Calculations on monoclinic MgScTa2N4 (space group P2/m, no. 10) with DFT-r2SCAN yield a Bader volume averaged over Mg sites of 4.5 Å^3, a Bader volume averaged over Sc sites of 8.5 Å^3, a Bader volume averaged over Ta sites of 10.8 Å^3 and a Bader volume averaged over N sites of 12.5 Å^3.
Calculations on Cu3SeS (space group P63mc) with DFT-r2SCAN yield a shear modulus μ of 16.6 GPa, a modulus of elasticity of 46.7 GPa, a negative ratio of transverse to axial strain of 0.41, a ρ_calc of 5.93 g/cm³, a bulk modulus of elasticity of 84.3 GPa and an AU of 0.23.
Calculations on monoclinic ThTeO5 (space group C2/c, no. 15) with DFT-r2SCAN yield an energy above the hull (EAH) of 0.0 meV per atom, a cohesive energy per atom of 5.57 eV/atom, a ρ_calc of 7.03 g/cm³ and a SOC-corrected formation energy of -2.359 eV/atom.
Calculations on monoclinic C2H4K2N8O2 (space group P21/c, no. 14) with r2SCAN+rVV10 yield a mean Bader charge on potassium atoms of 0.88 e, a mean Bader charge on carbon atoms of 1.05 e, a mean Bader charge on oxygen atoms of -1.29 e, a mean Bader charge on nitrogen atoms of -0.47 e and a mean Bader charge on hydrogen atoms of 0.62 e.
Calculations on KLiHfTe3 (space group P21/m) with r2SCAN+rVV10 yield a calculated Eg of 0.72 eV.
With DFT-r2SCAN, we obtain for tetragonal Sc4PS4 (space group I4/m, no. 87) a number of 3d electrons per scandium atom in filled states of 1.8, a number of 3p electrons per phosphorus atom in filled states of 4.0, a P 3p-band center vs. EF (occupied states) of -2.40 eV, a number of 3p electrons per sulfur atom in filled states of 4.8 and a S 3p-band center vs. EF (occupied states) of -4.57 eV.
Calculations on monoclinic Zr7In3 (space group C2/m, no. 12) with DFT-r2SCAN yield an E_form of -0.29 eV/atom.
With DFT-r2SCAN, we obtain for orthorhombic Sc2HfRu3Si3 (space group Amm2, no. 38) a number of 3p electrons per silicon atom in filled states of 2.9 and a Si 3p-band center vs. EF (occupied states) of -3.52 eV.
With DFT-r2SCAN, we obtain for monoclinic Zr2Ti3Co4 (space group P21/c, no. 14) an E_form of -0.21 eV/atom.
With DFT-r2SCAN, we obtain for trigonal ZnHfTeO6 (space group P-31c, no. 163) a magnitude of the O quadrupole coupling constant of 6.73 MHz and a frequency of the uppermost O NQR line of 1.92 MHz.
Calculations on NaCeSn2Cl8 (space group P-1) with r2SCAN+U shifted to the HSE06 gap yield a n∞ of 1.78, an ion-clamped dielectric constant of 3.15, an index of refraction n for 589 nm light of 1.81, an optical anisotropy Δn in the long-wavelength limit of 0.045, a Δn at 589 nm of 0.050 and an Abbe number Vd of 34.
With DFT-r2SCAN, we obtain for orthorhombic TaVGe (space group Pnma, no. 62) a nearest-neighbour V–Ge distance of 2.47 Å and a nearest-neighbour Ta–Ge distance of 2.64 Å.